First-principles data

With MACE-MPA-0 (machine-learned potential), we obtain for orthorhombic SnWO5 in Pmc2_1, no. 26 (-1.6% isotropic strain within the (100) plane) (remark: doubtful: it relaxed to a cell whose proportions differ from the given one's by over 8%) an average volume per atom of 19 Å³/atom.
Calculations on CdI2-type MnI2 (under 8 GPa) with LDA (remark: not the ground state) yield an average volume per atom of 26 Å³/atom.
With r²SCAN, we obtain for tetragonal YAg2 in I4/mmm, no. 139 ([110], [001] shear strain component = +1.5%) a calculated bandgap energy of 0.0 eV.
Calculations on orthorhombic Ga5P2Bi3 in Imm2, no. 44 (-3% isotropic strain within the (100) plane) with GGA-PBE yield an average volume per atom of 27 Å³/atom.
With GW (G₀W₀@PBE), we obtain for rock-salt SrO a calculated bandgap energy of 4.9 eV. Measurements on SrO (Fm-3m) find a band gap of 5.8 eV.
Calculations on orthorhombic HfCr2Ta3N6 in Pmm2, no. 25 with MACE-MPA-0 (machine-learned potential) yield an average volume per atom of 10 Å³/atom.
With PET-MAD-S 1.6 (machine-learned potential), we obtain for orthorhombic In2GaAlSb4 in Pmm2, no. 25 a compression modulus of 45 GPa.
Calculations on 2H-GaSb with PBE+D3(BJ) yield an average volume per atom of 29 Å³/atom.
With optB88-vdW, we obtain for monoclinic Zn2GeSiN4 in P2_1, no. 4 (remark: doubtful: it includes the strain energy of another functional's geometry) a ΔEf of -0.6 eV/atom.
With GGA-PBEsol, we obtain for Ni2GeO4 in Fd-3m an a-axis lattice constant of 8.200 Å, a density of 6.121 g/cc, a mean nearest-neighbor separation of 1.866 Å, a shortest Ge–X distance (X in the first shell) of 1.797 Å and a first-shell Ge bond distance (max.) of 1.797 Å. In experiments on it, a = 8.2 Å (spinel).
Calculations on TaCuS2 in P63mc (-3% biaxial strain in the (0001) plane) with PET-OMAD-S (machine-learned potential) yield a strain energy per atom of 17.20 meV/atom and an avg. in-plane stress (+ = tension) of -5.869 GPa.
With rigid-ion Morse (force field), we obtain for MgZnGe2O6 in R3 (-2.4% uniaxial strain along [11-20]) an average volume per atom of 10 Å³/atom.